{"formula": "V2CrRbO7", "sg": "P2/c, monoclinic", "case": "evaluated at temperature T = 300 K", "xc": "r²SCAN+U", "lattice thermal conductivity along the a axis [W m⁻¹ K⁻¹]": 1.5, "LTC along the b-axis [W m⁻¹ K⁻¹]": 4.5, "c-axis lattice thermal conductivity [W m⁻¹ K⁻¹]": 5.7}
{"formula": "RbPSeS2", "sg": "Immm", "case": "at 300 K", "xc": "r²SCAN+rVV10", "lattice thermal conductivity along the a axis [W m⁻¹ K⁻¹]": 1.1, "LTC along the b-axis [W m⁻¹ K⁻¹]": 0.40, "c-axis lattice thermal conductivity [W m⁻¹ K⁻¹]": 0.61}
{"formula": "manganese uranate", "sg": "Imma, orthorhombic", "case": "evaluated at temperature T = 300 K", "xc": "r²SCAN+U", "phononic part of the thermal conductivity [W m⁻¹ K⁻¹]": 6.7, "isotope-pure lattice thermal conductivity (LTC) [W m⁻¹ K⁻¹]": 6.7, "phonon thermal conductivity for a grain size of 100 nm [W m⁻¹ K⁻¹]": 5.2, "lattice thermal diffusivity [mm²/s]": 2.6, "C_V/V [MJ/(m³ K)]": 2.59, "heat-capacity-weighted relative anharmonic linewidth (% of phonon frequency)": 2.8}
{"formula": "InCuSeS", "sg": "I212121, orthorhombic", "case": "evaluated at temperature T = 300 K", "xc": "DFT-r2SCAN", "lattice thermal conductivity along the a axis [W m⁻¹ K⁻¹]": 6.5, "LTC along the b-axis [W m⁻¹ K⁻¹]": 6.4, "c-axis lattice thermal conductivity [W m⁻¹ K⁻¹]": 6.1}
{"formula": "hcp Ni", "sg": "P63/mmc", "case": "at 600 K", "xc": "DFT-r2SCAN", "remark": "metallic, and in good metals electrons carry most of the heat; by PBEsol, their part is 310 W/(m K) at 300 K; the lattice part leaves out scattering by electrons, so may be too high", "phononic part of the thermal conductivity [W m⁻¹ K⁻¹]": 8.8, "isotope-pure lattice thermal conductivity (LTC) [W m⁻¹ K⁻¹]": 9.1, "phonon thermal conductivity for a grain size of 100 nm [W m⁻¹ K⁻¹]": 7.9, "lattice thermal diffusivity [mm²/s]": 2.3, "C_V/V [MJ/(m³ K)]": 3.85, "heat-capacity-weighted relative anharmonic linewidth (% of phonon frequency)": 2.4}
{"formula": "WMnZnO6", "sg": "P42nm, tetragonal", "case": "evaluated at temperature T = 600 K", "xc": "r²SCAN+U", "phononic part of the thermal conductivity [W m⁻¹ K⁻¹]": 3.7, "isotope-pure lattice thermal conductivity (LTC) [W m⁻¹ K⁻¹]": 3.7, "phonon thermal conductivity for a grain size of 100 nm [W m⁻¹ K⁻¹]": 3.0, "lattice thermal diffusivity [mm²/s]": 1.0, "C_V/V [MJ/(m³ K)]": 3.66, "heat-capacity-weighted relative anharmonic linewidth (% of phonon frequency)": 5.0}
{"formula": "MnMg3N4", "sg": "Pmn21, orthorhombic", "case": "evaluated at temperature T = 300 K", "xc": "DFT-r2SCAN", "phononic part of the thermal conductivity [W m⁻¹ K⁻¹]": 23, "isotope-pure lattice thermal conductivity (LTC) [W m⁻¹ K⁻¹]": 23, "phonon thermal conductivity for a grain size of 100 nm [W m⁻¹ K⁻¹]": 13, "lattice thermal diffusivity [mm²/s]": 9.3, "C_V/V [MJ/(m³ K)]": 2.47, "heat-capacity-weighted relative anharmonic linewidth (% of phonon frequency)": 1.0}
{"formula": "ZrCoSbO6", "sg": "P42nm, tetragonal", "case": "evaluated at temperature T = 600 K", "xc": "r²SCAN+U", "lattice thermal conductivity along the a axis [W m⁻¹ K⁻¹]": 4.2, "LTC along the b-axis [W m⁻¹ K⁻¹]": 4.2, "c-axis lattice thermal conductivity [W m⁻¹ K⁻¹]": 4.4}